Simulation summary

Cd2SiO4 (space group Fddd), (001) surface, 5.9 Å film; r²SCAN+D3(BJ)-ATM; CBM depth below vacuum: 5.1 eV
Ruddlesden–Popper Sr3Ti2O7 (space group I4/mmm), Si substituting for Ti, 1 in 8; mBEEF (remark: doubtful: it includes the strain energy of another functional's geometry); substitution energy E_sub: 2.2 eV